Simulation summary

At the r2SCAN+rVV10 level, Au2 adsorbed on single-layer 1T-PtSe₂ (lowest-lying isomer found, unreacted with the support) (remark: this method missed its lab check) shows a binding energy per atom against isolated adatoms (positive if bound) of 0.47 eV, an energy to detach one atom as an isolated adatom of 0.93 eV, an energy per atom relative to the bulk metal of 1.80 eV and a binding energy per atom against free atoms (positive if bound) of 2.02 eV. According to r2SCAN+rVV10, W_4 cluster on uncovered β-Si₃N₄(0001) (lowest-lying isomer found, unreacted with the support) (remark: this method missed its lab check; the intact adatom is only metastable; the surface is metastable, as it has a lower form) has a binding energy per atom against isolated adatoms (positive if bound) of -0.08 eV and an energy to detach one atom as an isolated adatom of -0.71 eV. At the RPBE level, a 2-atom Fe cluster supported on H-covered Ru(0001) (one full layer of H, all in fcc hollows) (minimum-energy geometry found, adsorbate–surface reaction allowed) (remark: the same calculation in r2SCAN+rVV10 missed its lab check; it reacts with the surface, and a lower structure may well be missing) shows a binding energy per atom against isolated adatoms (positive if bound) of 0.65 eV, an energy per atom relative to the bulk metal of 0.96 eV and a binding energy per atom against free atoms (positive if bound) of 3.31 eV. According to r2SCAN+rVV10, a 6-atom In cluster on bare cubic TaN(100), distorted (lowest form found, unreacted with the surface) (remark: this method missed its lab check; the slab's magnetism may be an artefact; a soft, vacancy-free slab, unlike the real crystal) has a binding energy per atom against isolated adatoms (positive if bound) of 0.29 eV, an energy to detach one atom as an isolated adatom of 0.51 eV, a binding energy per atom against free atoms (positive if bound) of 2.75 eV, an energy to split into adsorbed clusters of 4 and 2 atoms of 0.58 eV and an energy to split into adsorbed clusters of 3 and 3 atoms of 0.31 eV.